Calculated properties

[r²SCAN+SOC] D019 WIr3 (P63/mmc, No. 194), substitutional Cu impurity at the Ir site, 1 in every 18 substituted (remark: doubtful: it includes the strain energy of another functional's geometry): substitution energy = 1.03 eV